DFT results

Crystal & Case & Method & Remark & E_m of the whole wall for one step, with O retained in its cation tetrahedron [mJ/m²] \\
\hline
180° domain wall on the (010) plane of Pca2_1 HfO2 & with the tetragonal pattern reversed and the polar layers shifted by half a cell, at +2% biaxial strain across the polar axis & LDA on r2SCAN+rVV10 geometries & not checked against measurements; the path didn't fully converge & 328.8 \\